## Zn8Ir4Sr [No. 139]
r²SCAN results
states at the Fermi level: 0.35 per eV per atom

## La8Si5Bi [No. 82]
r²SCAN results
states at the Fermi level: 0.62 per eV per atom

## Cr2MnCoSe6 [No. 146]
r²SCAN results
states at the Fermi level: 0.32 per eV per atom

## HfAu4Zn5 [P4/mmm]
r²SCAN results
states at the Fermi level: 0.35 per eV per atom